{"formula": "amorphous SiO2 with 4.1 OH/nm²", "case": "reaction [C4H12NSi]* + Ru(chd)(CO)3 → [C4H12NSi]Ru(chd)(CO)2* + CO (Ru(chd)(CO)3 = tricarbonyl(1,3-cyclohexadiene)ruthenium) at a full inhibitor layer of bis(dimethylamino)dimethylsilane (bound by SiMe2(NMe2)2 + H* → SiC4H12N* + C2H7N; 2.1 per nm²), 1.45 nm² cell", "xc": "ωB97M-V//r2SCAN+rVV10", "remark": "not checked against measurements; an unconfirmed saddle; one patch of a glass that a learned potential made; the slab has a lower form", "saddle-point energy relative to the isolated reactants [eV]": 1.08, "surface reaction barrier starting from the adsorbed state [eV]": 1.89}